Within r2SCAN+rVV10, a short-circuited V(001)/PbZr0.5Ti0.5O3(001)/V(001) capacitor with a tetragonal P4mm film (17 cation planes thick, ending in (Zr,Ti)O2, ordered alloy, bcc V strained to fit the film, abrupt single-domain model, at the interface that the polarization points away from) (remark: not checked against measurements; the electrode is strained by up to 5.3%) is found to have an areal number density of film Zr to electrode V contacts of 15.7 per nm², a min. contact length (film Zr to electrode V) of 3.10 angstrom and an interatomic distance averaged over Zr(film)···V(electrode) contacts of 3.23 angstrom.